DFT results

1. monoclinic YSc2Al3N6 (#10): mBJ hole mass (harmonic mean over directions) 0.408 m_e
2. rhombohedral BiScSe2Te (#160), freestanding sheet, 1L: PBE+D3(BJ) (remark: doubtful) electron affinity 4.90 eV
3. orthorhombic Ta2WMoS8 (#25), chlorine replacing sulfur (next to 1 Mo and 2 Ta), x_Cl = 6.25%: r2SCAN+D3(BJ) density of states within about 0.4 eV of the Fermi level 0.307 states/eV per atom
4. orthorhombic Li3BS3 (#62), silicon replacing boron, on 1 of 4 sublattice sites: PBEsol net spin moment of the cell 1 μB, largest spin moment on one atom 0.216 μB
5. hexagonal NbWS4 (#187), neutral niobium vacancy, 24-atom supercell, elemental reference states: PET-OMAD-S (machine-learned potential) (remark: doubtful: it includes the strain energy of another functional's geometry) formation energy 5.86 eV
6. Ga2BP3 (Cc): PBE+D3(BJ) calculated widest gap near the Fermi level 1.108 eV, calculated gap between filled and empty levels 1.108 eV
7. marcasite-type OsP2 (Pnnm), (010) surface, 11.8 Å film: LDA calculated band gap 0.53 eV [measured: bulk OsP2 (Pnnm): optical gap = 1.2 eV (ceramic, 298 K, diffuse reflectance)]
8. orthorhombic InCl (#63), (001)-oriented surface, film thickness 20.3 Å: HSE06@PBE electron affinity 3.15 eV
9. hexagonal TaNbC2 (#187), (11-20)-oriented surface, film thickness 4.5 Å: PBE density of states within about 0.2 eV of the Fermi level 0.596 states/eV per atom
10. HfTi2GeO8 (C222): PBEsol volume 11.8 Å³/atom
11. chalcopyrite CuGaTe2 (#122), selenium replacing tellurium, on 1 of 16 sublattice sites: r2SCAN substitution energy -0.31 eV
12. tetragonal In3Ga2As5 (#119): PBE lattice constant a 4.251 Å, lattice constant c 30.14 Å
13. cubic Ni2Zn3Si (#227), neutral nitrogen interstitial, 24-atom host supercell: PBEsol density of states within about 0.4 eV of the Fermi level 0.356 states/eV per atom
14. Li2GeSe2S (Cc): PET-MAD-S 1.6 (machine-learned potential) volume 22.4 Å³/atom
15. Sb2SeTe2, neutral Sb vacancy (next to 6 Te) in a sheet, 35-atom cell: PBEsol (remark: doubtful: the moment doesn't fit the electron count, so bands are partly filled on this k-mesh) net spin moment of the cell 0.777 μB, largest spin moment on one atom 0.078 μB
16. cubic In (#225), (311)-oriented surface, film thickness 9.7 Å: LDA density of states within about 0.2 eV of the Fermi level 0.442 states/eV per atom